DFT results

| formula | space group | theory | result |
|---|---|---|---|
| Ge11Si | P3m1 | MACE-MPA-0 (machine-learned potential) | Hill shear modulus 43.17 GPa; modulus of elasticity (Hill average) 108.6 GPa; single-crystal elastic constant C11 139.8 GPa; single-crystal elastic constant C12 46.20 GPa; single-crystal elastic constant C13 37.99 GPa; single-crystal elastic constant C33 148.0 GPa |
| Ba2CaTeO6 | Fm-3m | PET-OMat-S (machine-learned potential) | Hill shear modulus 62.80 GPa; modulus of elasticity (Hill average) 156.8 GPa; single-crystal elastic constant C11 198.2 GPa; single-crystal elastic constant C12 56.57 GPa; single-crystal elastic constant C44 57.95 GPa; νH 0.248 |